TiIrGa5 (space group P4/mmm), 193Ir Mössbauer spectrum by r2SCAN -> Ir Mössbauer isomer shift with respect to iridium metal -0.17 mm/s